When an In atom (with a share of the trapped electrons; neighbours O at 2.15, 2.22 and 2.33 Å; nearest metal Zn at 3.01 Å; 2.03 Å from the defect) at an O vacancy holding one H (charge -1; as H on metal; the missing O was bonded to 2 In and 1 Ga; nearest metals Zn at 1.7 Å, In at 2.0 Å, In at 2.5 Å, Zn at 3.0 Å and Ga at 3.5 Å) in melt-quenched amorphous InGaZnO4 (quench rate 270 K/ps) is calculated with r²SCAN ΔSCF (remark: not checked against measurements; a learned potential made the glass; it may ionize in a larger cell; metals trap two of the electrons, and in HSE06 such forms are almost never as stable as charge +1; without the cell's charged background, about 0.2 eV higher per unit of positive charge), the In 3d core-level shift (CLS) from the mean In binding energy in the pristine film is -0.99 eV.